Calculated properties

Formula & Case & Method & Remark & Bond length averaged over the stretching bonds [Å] & Cartesian harmonic force constant k coupling the two atoms along their bond [eV/Å²] \\
\hline
α-cristobalite SiO2(101) with 4.9 single silanols per nm² & band of the C-C stretch of CH bonded to two C and Ru (the lower in wavenumber of 2 such; one mode per cell) at the reacting site after the step O-H* + RuCpEt(CO)2 → O-Ru(C5H5)(CO)2* + C2H6, 1.6 nm² cell & r2SCAN+rVV10 & the product may have lower forms & 1.426 & 28.0 \\